We ran r²SCAN+rVV10 on Cr2SeSCl2 (Pmm2) (remark: the magnetic order is undecided) and found that its largest atomic moment is 2.82 μB, its magnetisation is 0.56 T and its lead of parallel spins over the best other order is 0.0 meV per magnetic atom.
We ran DFT (PBE) on Heusler ScNi2Al (wavelength: 800, thickness: 10) and found that its least plasma energy over polarisations is 5.28 eV, its reflectance at 800 nm is 62 %, its plasmonic quality −ε1/ε2 at 800 nm is 0.86, its lightness L* is 72, its redness a* is 0.00 and its yellowness b* is 0.00.
When Nb2Te (P4/nmm, No. 129) is calculated with r2SCAN meta-GGA, the volume is 22.2 Å³/atom.
We ran HSE06 hybrid DFT on BeSn(PO4)2 (P-4, No. 81) and found that its calculated band gap is 5.01 eV.
We ran HSE06 hybrid DFT on InAlAs2 (R3m) and found that its calculated band gap is 1.26 eV.
We ran r2SCAN meta-GGA on Li4H3 (P-3m1, No. 164) and found that its least plasma energy over polarisations is 0.61 eV, its share of sunlight that a flat surface absorbs is 55 %, its plasmonic quality −ε1/ε2 at 633 nm is 0.00, its reflectance at 633 nm is 52 % and its transmittance of daylight through a film 10 nm thick is 96 %.
When ReO2F (P4/mmm, No. 123) is calculated with r²SCAN+rVV10, the net magnetic moment is 0.00 μB/atom.
We ran AMSET (r²SCAN's bands fitted to HSE06's, with spin-orbit coupling) on ZnBe4S5 (Cm) (temperature: 300, bands: hse06, carriers: holes, doping: 19) and found that its mobility of holes at 300 K by AMSET is 108 cm²/(V s), its mobility of holes at 300 K by AMSET along the second-best axis is 63 cm²/(V s), its share of polar phonons in the pure crystal's scattering of holes at 300 K is 84 %, its rate at which polar phonons scatter holes in the pure crystal at 300 K is 21.2 per ps, its mobility with 10¹⁹ holes per cm³ at 300 K by AMSET is 42 cm²/(V s) and its conductivity with 10¹⁹ holes per cm³ at 300 K by AMSET is 67 S/cm.
When ThAlGe (P63/mmc) is calculated with DFT (PBEsol), the net magnetic moment is 0.00 μB/atom.
We ran r2SCAN meta-GGA on MgPd2Cu (Fm-3m, No. 225) and found that its volume is 14.2 Å³/atom.
We ran r2SCAN meta-GGA on Si2B3O4N3 (P1, No. 1) and found that its net magnetic moment is 0.00 μB/atom.
When Cs2CuNbTe4 (Fddd, No. 70) is calculated with r²SCAN, of the electrons alone, at long wavelengths, the birefringence is 0.436 and the refractive index is 2.388.
When AlTeBr (P6_3mc, No. 186) is calculated with HSE06 hybrid DFT, the calculated band gap is 3.22 eV.
When beta-Li2SO4 (P2_1/c, No. 14) is calculated with r2SCAN meta-GGA, the static dielectric constant is 4.4.
We ran r2SCAN meta-GGA on LuCrC2 (P6_3/mmc, No. 194) and found that its density is 9.27 g/cm³, its energy above competing phases is 6 meV/atom, its cohesive energy is 6.09 eV/atom and its states at Fermi level is 0.36 per eV per atom.
When NaCuO2 (C2/m, No. 12) is calculated with r2SCAN meta-GGA, the calculated band gap is 0.83 eV.